Calculated properties

Formula	Space group	System	Theory	Remark	Result
ZrTiS3Se	P3m1	+3.6% shear strain between [1-100] and [0001]	rev-vdW-DF2	-	E_strain 1.084 meV/atom; shear component of the stress tensor 0.472 GPa
3R-MoS2	R3m	+1.5% biaxial strain in the (0001) plane, other dimensions held	GFN1-xTB (tight binding)	doubtful: it relaxed to a cell whose proportions differ from the given one's by over 8%	E_strain 4.763 meV/atom; mean biaxial stress (tension positive) 2.767 GPa
Ba₂TiSnO₆	P4/mmm, tetragonal	under biaxial strain of -1.5% in the (001) plane	MACE-MPA-0+D3(BJ) (machine-learned potential)	-	E_strain 6.213 meV/atom; mean biaxial stress (tension positive) -5.088 GPa
WMo	Cmmm, orthorhombic	+1.6% uniaxial strain parallel to [001]	AM05	doubtful	E_strain 4.345 meV/atom
MgCdS2	R-3m	-2.4% uniaxial strain along [11-20], other dimensions held	SevenNet-l3i5 (machine-learned potential)	-	E_strain 4.318 meV/atom; longitudinal stress in uniaxial tension (+) or compression (−) -3.022 GPa
NaAgO₂	C2/m, monoclinic	shear strain of +3% between the [010] and [100] directions	PET-OMat-S (machine-learned potential)	-	E_strain 0.485 meV/atom; shear component of the stress tensor 0.381 GPa
InAlSb2	P3m1	+0.75% uniaxial strain along [11-20]	PBEsol	-	E_strain 0.365 meV/atom; longitudinal stress in uniaxial tension (+) or compression (−) 0.493 GPa
InGaAl₂O₆	Cm, monoclinic	(010) biaxial strain, ε_∥ = -3%, ε_⊥ = 0	r²SCAN	-	E_strain 26.49 meV/atom; mean biaxial stress (tension positive) -13.76 GPa
SiO2	P6222	+1.5% uniaxial strain along [1-100]	non-SCC DFTB (tight binding)	-	E_strain 1.137 meV/atom; longitudinal stress in uniaxial tension (+) or compression (−) 1.895 GPa
Cd5HgSe6	Cm	-1.2% uniaxial strain along [100]	SevenNet-l3i5+D3(BJ) (machine-learned potential)	-	E_strain 0.459 meV/atom; longitudinal stress in uniaxial tension (+) or compression (−) -0.421 GPa
V₂Te₃	R3̄, rhombohedral	(0001) biaxial strain, ε_∥ = +2%, ε_⊥ = 0	PET-OMat-S (machine-learned potential)	-	E_strain 5.882 meV/atom; mean biaxial stress (tension positive) 1.749 GPa
Ba₂ZrSnO₆	P4/mmm, tetragonal	+3% uniaxial strain parallel to [001]	r²SCAN	-	E_strain 9.417 meV/atom; longitudinal stress in uniaxial tension (+) or compression (−) 6.814 GPa
Bi₂Sb₂Se₃Te₃	Pm, monoclinic	shear strain of +3% between the [100] and [010] directions	PBE+D3(BJ)	-	E_strain 2.498 meV/atom; shear component of the stress tensor 0.896 GPa
MgZn₅O₆	P3m1, trigonal	under biaxial strain of +1% in the (0001) plane	PET-OMAD-S (machine-learned potential)	-	E_strain 1.572 meV/atom; mean biaxial stress (tension positive) 2.096 GPa
cubic perovskite cesium lead trifluoride	-	+1.5% uniaxial deformation along [001], cell otherwise fixed	PET-MAD-S 1.6 (machine-learned potential)	-	E_strain 1.374 meV/atom; longitudinal stress in uniaxial tension (+) or compression (−) 1.272 GPa
antimony sulfobromide (SbSBr)	Pnma, orthorhombic	under biaxial strain of +2% in the (010) plane	PET-OMAD-S+D3(BJ) (machine-learned potential)	-	E_strain 3.136 meV/atom; mean biaxial stress (tension positive) 1.005 GPa
Hf₆CoBi₂	P6̄2m, hexagonal	under biaxial strain of -1.5% in the (0001) plane	PET-OMAD-S (machine-learned potential)	-	E_strain 4.706 meV/atom; mean biaxial stress (tension positive) -2.461 GPa
Co₄AlSiO₈	F4̄3m, cubic	+2.4% uniaxial deformation along [111], cell otherwise fixed	PET-OMat-S (machine-learned potential)	-	E_strain 4.957 meV/atom; longitudinal stress in uniaxial tension (+) or compression (−) 6.559 GPa
NiAs-type CrTe	P63/mmc	-1% uniaxial strain along [11-20]	MACE-MPA-0 (machine-learned potential)	-	E_strain 0.416 meV/atom; longitudinal stress in uniaxial tension (+) or compression (−) -0.568 GPa
tetragonal BTO	P4mm, tetragonal	under biaxial strain of +0.75% in the (001) plane	PBEsol	-	E_strain 1.516 meV/atom; mean biaxial stress (tension positive) 2.506 GPa
CsAgO	I4/mmm, tetragonal	+1.5% uniaxial strain parallel to [100]	PBEsol	-	E_strain 0.514 meV/atom; longitudinal stress in uniaxial tension (+) or compression (−) 0.469 GPa
Ba₃HfZr₂O₉	Cmmm, orthorhombic	under biaxial strain of +1% in the (001) plane	PET-OMAD-S (machine-learned potential)	-	E_strain 3.055 meV/atom; mean biaxial stress (tension positive) 3.306 GPa
Pb2SeTe	Pmc21	-1.5% biaxial strain in the (100) plane	GFN1-xTB (tight binding)	-	E_strain 2.117 meV/atom; mean biaxial stress (tension positive) -0.801 GPa
GaAlO₃	R32, rhombohedral	under biaxial strain of -1.2% in the (101̄0) plane	PBE+SOC	-	E_strain 3.406 meV/atom; mean biaxial stress (tension positive) -4.939 GPa